{"formula": "monoclinic BiCl6Na3", "sg": "No. 5", "xc": "r2SCAN+rVV10 shifted to the HSE06 gap", "photon energy at which the direct absorption coefficient reaches 1 μm⁻¹ [eV]": 4.99, "calculated absorption threshold measured from the band-gap energy [eV]": 0.02, "photon energy at which the direct absorption coefficient reaches 10 μm⁻¹ [eV]": 5.14, "α_direct at λ = 589 nm [per μm]": 0.00, "limiting efficiency of a 0.5-micrometre-thick solar cell based on the direct absorption spectrum [%]": 0.0}
{"formula": "Li8ReO6", "sg": "R-3", "xc": "DFT-r2SCAN", "electron effective mass in the ab plane [m0]": 4.3, "me*[001] [m0]": 22}
{"formula": "monoclinic BaN3NaU", "sg": "No. 15", "xc": "r2SCAN shifted to the HSE06 gap", "n (λ = 589 nm, E nearly ⊥ bc)": 2.42, "n (E ∥ b, λ = 589 nm)": 2.79, "index of refraction at 589 nm for light polarized 7° from the c-axis": 2.92}
{"formula": "triclinic BaF8Na2U", "sg": "No. 1", "xc": "r2SCAN+U shifted to the HSE06 gap", "refractive index at 589 nm in a direction 5° from the a axis": 1.47, "refractive index for 589 nm light polarised at an angle of 12° to the b-axis": 1.49, "index of refraction at 589 nm for light polarized perpendicular to the ab-plane": 1.50}
{"formula": "LaPd2Ga", "sg": "R-3m", "xc": "DFT-r2SCAN", "shear modulus [GPa]": 29.3, "tensile modulus [GPa]": 79.3, "Poisson ratio": 0.36, "mass density [g/cc]": 8.44, "bulk modulus [GPa]": 89.8, "elastic anisotropy (universal index)": 0.43}
{"formula": "tetragonal MgNi8Sn4Sr", "sg": "No. 97", "xc": "DFT-r2SCAN", "Mg quadrupolar coupling constant CQ (absolute value) [MHz]": 11.6, "highest ν_NQR(Mg) [MHz]": 3.49, "EFG Vzz (Ni) [×10²¹ V/m²]": -2.62, "Ni-site field-gradient asymmetry parameter": 0.74, "Ni quadrupolar coupling constant CQ (absolute value) [MHz]": 10.2, "highest ν_NQR(Ni) [MHz]": 5.57}
{"formula": "Li3In2", "sg": "R-3m", "xc": "DFT-r2SCAN", "unscreened Drude plasma energy [eV]": 5.47, "lowest of the three principal unscreened plasma energies [eV]": 4.79, "lowest plasmon excitation energy [eV]": 11.27, "opaque-surface solar absorptance α_sol [%]": 44, "visible transmittance T_vis at a film thickness of 10 nm [%]": 21, "bandwidth of hyperbolic dispersion [eV]": 0.00}
{"formula": "tetragonal AgGa2Pt3", "sg": "No. 123", "xc": "DFT-r2SCAN", "imaginary part of the interband dielectric function at 3 eV": 13, "imaginary part of the interband dielectric function at 5 eV": 5.9}
{"formula": "triclinic Cu2F8GaSr", "sg": "No. 2", "xc": "DFT-r2SCAN", "elastic constant C45 [GPa]": -5.5, "elastic constant C46 [GPa]": -4.0, "elastic constant C56 [GPa]": -9.0}
{"formula": "hexagonal Rh6Si4Y", "sg": "No. 187", "xc": "DFT-r2SCAN", "unscreened Drude plasma energy [eV]": 3.41, "lowest of the three principal unscreened plasma energies [eV]": 3.28, "lowest plasmon excitation energy [eV]": 8.71, "opaque-surface solar absorptance α_sol [%]": 46, "visible transmittance T_vis at a film thickness of 10 nm [%]": 23, "bandwidth of hyperbolic dispersion [eV]": 0.00}
{"formula": "rhombohedral In2Mg2SrZn2", "sg": "No. 166", "xc": "DFT-r2SCAN", "ΔEf [eV atom⁻¹]": -0.27}
{"formula": "trigonal CGaNNb3", "sg": "No. 164", "xc": "DFT-r2SCAN", "L*": 84, "a* (CIELAB colour)": -4, "color parameter b*": 7, "metric chroma C*ab": 8}